Computed values

KSrIn3P4 in P-43m
functional: DFT (PBEsol)
polycrystalline Poisson's ratio ν (Hill average): 0.406
polycrystalline longitudinal sound velocity: 3.811 km s⁻¹
aggregate shear-wave velocity V$_S$: 1.518 km s⁻¹
elastic-constant Debye temperature T$_D$: 165.9 K

trigonal MoSi$_4$C$_5$ in P3m1
functional: MACE-MPA-0 (machine-learned potential)
incompressibility: 195 GPa

tetragonal AlScLa$_2$O$_6$ in P4/mmm
functional: HSE06 hybrid DFT
theoretical electronic band gap: 4.34 eV

trigonal Cd$_2$AsI in P3m1, +3% shear strain between [0001] and [1-100]
functional: PBE+D3(BJ)
remark: without LO-TO splitting
top zone-centre optical mode: 207 cm⁻¹